With hybrid DFT (HSE06), we obtain for a neutral B-on-Ga antisite in YRu2Ga2B (space group P4/mmm) (24-atom cell) a near-Fermi-level density of states (DOS, window half-width ≈ 0.4 eV) of 0.247 states/eV per atom. Calculations on the GaTi$_2$N (11-20) surface (space group R3m) (7.4 Å film) with HISS (remark: doubtful: it includes the strain energy of another functional's geometry) yield a surface formation energy of 2.3 J m-2.